Calculated properties

According to GGA-PBEsol, Mo2NbHf [Pm, monoclinic] has an average volume per atom of 17.0 A^3/atom.
At the GGA-PBEsol level, ordered Al0.5Ga0.5TaO4 [Cm, monoclinic] shows a static relative permittivity of 12.6.
According to r2SCAN+D3(BJ)-ATM, ordered Ba0.5Ca0.5Ga2O4 [Imm2, orthorhombic] (15 GPa) has a ⟨ε_∞⟩ of 3.412 and a n_avg (long-wavelength limit, mean over directions) of 1.847.
At the BLYP+SOC level, Pt2MgSrSi2 [P-3m1, trigonal] shows a computed bandgap of 0.00 eV.